First-principles data

We ran r2SCAN meta-GGA on a scandium-on-strontium substitution (6-fold site) in palmierite-type strontium orthovanadate (1/12 substitution) and found that its substitution energy E_sub is 1.8 eV.

When a zinc-on-copper substitution in Cu2La2O5 in #55 (1/8 substitution) is calculated with HSE06 hybrid DFT (remark: doubtful: the cells may differ in a second way, such as a distortion that only some of them made, so their differences needn't come from the stated change), the substitution energy E_sub is -1.7 eV.